| crystal | space group | system | theory | remark | result |
|---|---|---|---|---|---|
| In2Pt4YCa (11-20) surface | #187 | 11.3 Å thick | BEEF-vdW | doubtful | density of electronic states g(E) within roughly 0.2 eV on either side of the Fermi level 0.395 states/eV per atom |
| ScNbCo2 | P4/mmm | (110) surface, 8.6 Å film | PBEsol | - | density of electronic states g(E) within roughly 0.2 eV on either side of the Fermi level 0.942 states/eV per atom; spin polarization near E_F 0.03 %; maximum spin magnetic moment on a single atom 0.149 μ_B |
| Rh3Cu | R-3m | (11-20) surface, 13.3 Å film | vdW-DF-C09 | - | density of electronic states g(E) within roughly 0.2 eV on either side of the Fermi level 1.376 states/eV per atom |
| BaIn4Ge2 | P42/mnm | (001) surface, 11.2 Å film | r2SCAN | - | density of electronic states g(E) within roughly 0.2 eV on either side of the Fermi level 0.454 states/eV per atom |
| GaCu2Ca2 | #15 | - | HSE12s | - | density of electronic states g(E) within roughly 0.2 eV on either side of the Fermi level 0.474 states/eV per atom |
| nickel monosilicide (100) surface | #59 | 8.8 Å thick | WC | - | density of electronic states g(E) within roughly 0.2 eV on either side of the Fermi level 0.396 states/eV per atom |
| Cu3GeO4 | - | thin film exposing the (010) face, thickness ≈ 11 Å, indices referred to the ordered cell, Se substituted for the outermost O | r2SCAN | - | density of electronic states g(E) within roughly 0.2 eV on either side of the Fermi level 0.276 states/eV per atom; spin polarization near E_F -46.79 %; maximum spin magnetic moment on a single atom 0.302 μ_B |
| PtAg3 | I4/mmm | (100) surface, 4.0 Å film | HSE06 | - | density of electronic states g(E) within roughly 0.2 eV on either side of the Fermi level 0.347 states/eV per atom |
| WTiB2 (010) surface | #26 | 4.5 Å thick | MS-PBEl | - | density of electronic states g(E) within roughly 0.2 eV on either side of the Fermi level 0.463 states/eV per atom |
| Ga3CuGd (100) surface | #107 | 8.2 Å thick | HSE06 | - | density of electronic states g(E) within roughly 0.2 eV on either side of the Fermi level 0.351 states/eV per atom; spin polarization near E_F -15.70 %; maximum spin magnetic moment on a single atom 7.152 μ_B |
| Sn6AuNi (10-10) surface | #148 | 3.7 Å thick | HSE06 | doubtful | density of electronic states g(E) within roughly 0.2 eV on either side of the Fermi level 0.282 states/eV per atom |
| AlCu2Ca (11-20) surface | #160 | 10.4 Å thick | HSE12s | - | density of electronic states g(E) within roughly 0.2 eV on either side of the Fermi level 0.433 states/eV per atom |
| YMnGe | - | (001) film, about 14 Å thick (on the ordered crystal's own axes), with Mg for the outermost Y | PBEsol | - | density of electronic states g(E) within roughly 0.2 eV on either side of the Fermi level 0.761 states/eV per atom; spin polarization near E_F -18.48 %; maximum spin magnetic moment on a single atom 2.060 μ_B |
| Heusler SnPd2Sc (110) surface | - | 11.5 Å thick | r2SCAN-L | - | density of electronic states g(E) within roughly 0.2 eV on either side of the Fermi level 0.479 states/eV per atom |
| CuPdSrGe2 (100) surface | #119 | 8.6 Å thick | LDA | - | density of electronic states g(E) within roughly 0.2 eV on either side of the Fermi level 0.612 states/eV per atom |
| Ga2Nb2Ti | - | thin film exposing the (100) face, thickness ≈ 14 Å, indices referred to the ordered cell, In substituted for the outermost Ga | SCAN+rVV10 | - | density of electronic states g(E) within roughly 0.2 eV on either side of the Fermi level 0.670 states/eV per atom; spin polarization near E_F -8.53 %; maximum spin magnetic moment on a single atom 0.703 μ_B |
| FeCaC | #129 | - | HSE06 | - | density of electronic states g(E) within roughly 0.2 eV on either side of the Fermi level 0.283 states/eV per atom |
| AuSn | - | thin film exposing the (110) face, ca. 15 Å thick, outermost tin exchanged for indium | HSE06 | - | density of electronic states g(E) within roughly 0.2 eV on either side of the Fermi level 0.344 states/eV per atom |
| Mo2Zn | P-3m1 | (10-10) surface, 15.3 Å film | LDA | - | density of electronic states g(E) within roughly 0.2 eV on either side of the Fermi level 0.725 states/eV per atom |
| MoTa4 | - | thin film exposing the (001) face, film thickness ~8 Å, {100}-oriented with respect to the parent cubic axes, Zr in place of the outermost Ta | LDA (VWN) | - | density of electronic states g(E) within roughly 0.2 eV on either side of the Fermi level 1.086 states/eV per atom |
| SnPtLu | #189 | - | HISS | - | density of electronic states g(E) within roughly 0.2 eV on either side of the Fermi level 0.243 states/eV per atom |
| Mo3ZrHf2N6 (10-10) surface | #189 | 13.2 Å thick | N12 | - | density of electronic states g(E) within roughly 0.2 eV on either side of the Fermi level 0.405 states/eV per atom |
| NiBaO2 | - | thin film exposing the (100) face, ca. 14 Å thick, outermost oxygen exchanged for selenium | optPBE-vdW | - | density of electronic states g(E) within roughly 0.2 eV on either side of the Fermi level 0.280 states/eV per atom; spin polarization near E_F 13.22 %; maximum spin magnetic moment on a single atom 0.173 μ_B |
| NbV2Mo | P4/mmm | (110) surface, 6.5 Å film | r2SCAN | - | density of electronic states g(E) within roughly 0.2 eV on either side of the Fermi level 1.327 states/eV per atom |
| ZrPo | P63/mmc | (10-10) surface, 9.8 Å film | BEEF-vdW | - | density of electronic states g(E) within roughly 0.2 eV on either side of the Fermi level 0.795 states/eV per atom |
| Ir3Ba2O8 (110) surface | #12 | 11.1 Å thick | PBEsol | - | density of electronic states g(E) within roughly 0.2 eV on either side of the Fermi level 0.521 states/eV per atom |
| LaRh2Zn5 | Immm | (010) surface, 11.2 Å film | r2SCAN+D3(BJ) | doubtful | density of electronic states g(E) within roughly 0.2 eV on either side of the Fermi level 0.414 states/eV per atom |
| YTe2 (100) surface | #129 | 6.6 Å thick | HSE06 | - | density of electronic states g(E) within roughly 0.2 eV on either side of the Fermi level 0.607 states/eV per atom |
| manganese disilicide | - | thin film exposing the (001) face, thickness t ≈ 15 Å | PBEsol+SOC | - | density of electronic states g(E) within roughly 0.2 eV on either side of the Fermi level 0.528 states/eV per atom; maximum spin magnetic moment on a single atom 0.911 μ_B; largest magnitude of the atomic orbital moment μ_L 0.001 μ_B |
| Sn2V2S3Se5 | #8 | atomically thin sheet, 2L | LDA | - | density of electronic states g(E) within roughly 0.2 eV on either side of the Fermi level 0.440 states/eV per atom; maximum spin magnetic moment on a single atom 0.009 μ_B |
| Al3Ni2Rh (110) surface | #123 | 12.3 Å thick | HSE06 | - | density of electronic states g(E) within roughly 0.2 eV on either side of the Fermi level 0.317 states/eV per atom |
| Al6Au3Co (11-20) surface | #156 | 8.5 Å thick | PBEsol | - | density of electronic states g(E) within roughly 0.2 eV on either side of the Fermi level 0.323 states/eV per atom |